Computed values

[MACE-MPA-0 (machine-learned potential)] Ag3In2Sn [P4/mmm]: isotropic shear modulus μ (Hill approximation) = 4.83 GPa, modulus of elasticity (Hill average) = 14.07 GPa, elastic modulus C11 = 64.62 GPa, elastic modulus C12 = 45.83 GPa, elastic modulus C13 = 50.43 GPa, elastic modulus C33 = 63.87 GPa
[WC] tetragonal ordered Ge0.5Si0.5O2 [P-421m]: computed band gap = 2.94 eV